Calculated properties

| Compound | Space group | System | Method | Calculated minimum direct energy gap [eV] | experiment |
|---|---|---|---|---|---|
| orthorhombic magnesium orthogermanate (Mg2GeO4) | Pbam, orthorhombic | (110)-oriented surface, 8.9 Å film | DFT-PBEsol | 1.591 | Mg2GeO4 (spinel, Fd-3m): optical gap 5.1 eV (film, spectroscopic ellipsometry) |
| tetragonal zinc bromide (ZnBr2) | I-42d, tetragonal | (110)-oriented surface, 8.2 Å film | DFT-HSE06 | 4.507 | - |
| orthorhombic zinc selenide (ZnSe) | Pmmn, orthorhombic | (010)-oriented surface, 12.3 Å film | WC | 1.561 | ZnSe (F-43m): band gap 2.7 eV (p-type) |
| hexagonal NaGaSi | P6_3/mmc, hexagonal | - | DFT-PBEsol | 0.572 | - |